First-principles data

r²SCAN run on (0 0 1) Cl1 Na1 O2 surface (C2/c), 11.4-Å-thick slab finished: ionization potential (IP) = 5.25 eV
HSEsol run on ordered LaCo2Si0.5Ge0.5N (Amm2) finished: DOS within ~0.4 eV of EF = 0.283 states/eV per atom, DOS spin polarization near EF = -0.89 %, largest local spin magnetic moment μ_spin = 1.859 μB